At the SevenNet-l3i5 (machine-learned potential) level, GeHfCSn [R3m, no. 160] (at 1 GPa) shows an average volume per atom of 21.2 Å^3/atom.
At the PET-OMat-S (machine-learned potential) level, TiTaAl$_6$ [C2/m, no. 12] (remark: without LO-TO splitting) shows a highest Γ-point phonon frequency of 342 cm^-1.